{"compound": "Ca2Rh3P", "space_group": "R-3m, rhombohedral", "system": "neutral P vacancy defect (Vac(P)), 24-site supercell, all Δμ = 0 relative to the elemental phases", "method": "SevenNet-0 (machine-learned potential)", "energy of formation [eV]": 3.6}
{"compound": "MnPdNi4", "space_group": "F-43m, cubic", "system": "neutral Ni-on-Pd antisite (Ni(Pd)), 24-site supercell, all Δμ = 0 relative to the elemental phases", "method": "MACE-MPA-0 (machine-learned potential)", "energy of formation [eV]": 0.6}
{"compound": "Cd5Zn2S7", "space_group": "Cm, monoclinic", "system": "neutral Cd vacancy defect (Vac(Cd)) (site 3 of 5), 28-site supercell, all Δμ = 0 relative to the elemental phases", "method": "HSE", "remark": "doubtful: it includes the strain energy of another functional's geometry", "energy of formation [eV]": 5.2}
{"compound": "SrCa2YSe4", "space_group": "P2/m, monoclinic", "system": "neutral Sr interstitial (Sr(i)), 32-site supercell, all Δμ = 0 relative to the elemental phases", "method": "r²SCAN", "energy of formation [eV]": 4.4}